Calculations on a neutral Zn-on-Ir antisite in ZnIrF6 [R-3] (32-atom cell) with DFT-r2SCAN yield a net spin magnetic moment per cell of 5 μ_B and a largest local spin magnetic moment μ_spin of 0.858 μ_B.